| Crystal | Space group | Theory | Permittivity at 633 nm (ε1) | Permittivity at 633 nm (ε2) |
|---|---|---|---|---|
| La₂IrPdCu | P4/nmm, #129 | r²SCAN | 5.1 | 20 |